Calculated properties

Within DFT (PBE), orthorhombic NbKO3 (sheared by +3% between the [001] and [010] axes) is found to have an E_strain of 0.502 meV atom⁻¹ and a tangential stress of 0.398 GPa.
Within PET-OMAD-S (machine-learned potential), a sheet of In5GaSe6 (+4.8% biaxial strain in its plane) is found to have an E_strain of 30.92 meV atom⁻¹ and an average in-plane stress (tensile positive) of 2.740 N/m.
ordered Hf0.5Zr0.5N (space group C2/m) (under uniaxial strain of -1.5% in the [001] direction) was studied in PET-MAD-S 1.6 (machine-learned potential), where its E_strain equals 3.540 meV atom⁻¹ and its applied uniaxial stress (σ > 0 for tension) equals -6.552 GPa.
rutile SnO2 (space group P42/mnm) (+2% [001] uniaxial strain, lateral dimensions fixed) was studied in SevenNet-l3i5+D3(BJ) (machine-learned potential), where its E_strain equals 5.485 meV atom⁻¹ and its applied uniaxial stress (σ > 0 for tension) equals 6.946 GPa.
Within DFT (PBE), ordered BaZr0.5Ti0.5O3 (space group P4/mmm) (under uniaxial strain of -1.2% in the [110] direction) is found to have an E_strain of 1.622 meV atom⁻¹ and an applied uniaxial stress (σ > 0 for tension) of -2.970 GPa.
Within PET-OMAD-S (machine-learned potential), Ge2N2O (space group Cmc21) ((001)-plane biaxial strain: +3%, cell clamped out of plane) is found to have an E_strain of 15.67 meV atom⁻¹ and an average in-plane normal stress (+ tensile, − compressive) of 6.292 GPa.
delta3-MoN ((0001)-plane biaxial strain: +2%, cell clamped out of plane) was studied in DFT (PBE) (remark: doubtful), where its E_strain equals 16.57 meV atom⁻¹.
Within PET-OMAD-S (machine-learned potential), zinc-blende GeC (space group F-43m) ((110) plane strained biaxially by -0.75%) is found to have an E_strain of 1.805 meV atom⁻¹ and an average in-plane normal stress (+ tensile, − compressive) of -3.311 GPa.
BaLiAs (space group P-6m2) ((0001) plane strained biaxially by +2.4%) was studied in r2SCAN meta-GGA, where its E_strain equals 7.942 meV atom⁻¹ and its average in-plane normal stress (+ tensile, − compressive) equals 2.042 GPa.
VNbN2 (space group P-6) ((0001) plane strained biaxially by +1.5%) was studied in PET-OMat-S (machine-learned potential), where its E_strain equals 9.430 meV atom⁻¹ and its average in-plane normal stress (+ tensile, − compressive) equals 9.928 GPa.
Within rev-vdW-DF2, ordered MoS0.5Te1.5 (space group P3m1) ((0001) plane strained biaxially by +1%) is found to have an E_strain of 2.324 meV atom⁻¹ and an average in-plane normal stress (+ tensile, − compressive) of 1.685 GPa.
LuYLa2O6 (space group P3m1) ((0001) plane strained biaxially by -1%) was studied in DFT (PBE), where its E_strain equals 2.204 meV atom⁻¹ and its average in-plane normal stress (+ tensile, − compressive) equals -2.377 GPa.